At the r2SCAN+rVV10 level, Cl-covered GaN(10-10) at a coverage of 2.0 Cl atoms/nm², starting from the clean surface (0.99 nm² supercell) (remark: from a provisional projection) shows a mean ICOHP per Cl–Ga bond, added Cl with 1 Ga neighbours of -7.13 eV and an average covalent bond order ICOBI between Cl and Ga for newly added Cl bonded to 1 Ga of 0.89.